Computed values

Si(100)-(2×1):H with one H on each dimer atom, etch step (*Si)2(*SiH)SiH + HF(g) + NH3(g) → (*Si)2(*SiH)SiF + H2(g) + NH3(g) (HF replacing H, with NH3 as the proton's relay), 1.18 nm² cell / ωB97M-V//r2SCAN+rVV10 with a CCSD(T) cluster correction (remark: r2SCAN+rVV10 missed its lab check on barriers; a barrierless path may exist; a higher saddle may lie on the way; the saddle covers only a later part of the step) / activation energy from the adsorbed state: 0.85 eV / transition-state energy vs. reactants at infinite separation: 0.03 eV
the aqueous conversion of [Pb(C3H2O4)(H2O)3] (distorted seesaw, singlet, ligand bound by 1 carboxyl O) to [Pb(C3H2O4)(H2O)2] (seesaw, singlet, ligand bound by 2 carboxyl O), balanced by liquid water; ligand, in any protonation state: malonate / LC-ωPBE-D3(BJ)/SMD//B3LYP-D4 with no outer waters (remark: not checked against measurements) / standard Gibbs energy change at 25 °C: -16.7 kJ/mol